First-principles data

alpha-cristobalite SiO2 (P41212), (100) surface, 4.9 Å film by MACE-MPA-0 (machine-learned potential) => surface energy σ 0.66 J m⁻² [experiment: SiO2 (amorphous): mean surface energy = 0.26 J/m² (siloxane (Si-O-Si) surface)]
LiTaO3 (010) (Cmcm), t_film = 11.3 Å by DFT (PBEsol) => surface energy σ 3.15 J m⁻²
Zr2SiGe (010) (P2_1/m), t_film = 5.8 Å by SevenNet-l3i5 (machine-learned potential) => surface energy σ 1.54 J m⁻²
PtNiSi2 (100) (Pmn2_1), t_film = 5.3 Å by DFT (PBE) => surface energy σ 1.54 J m⁻²